Simulation summary

[revTPSS] (100) tetragonal ordered Ba0.5Sr0.5Hf0.5Zr0.5O3 surface [I-4], film thickness 11.7 Å: electron affinity = 2.0 eV
[GGA-PBE] orthorhombic gallium aluminum nitride (Ga2AlN3) [Imm2], (010)-oriented surface, film thickness 9.5 Å: electron affinity = 3.9 eV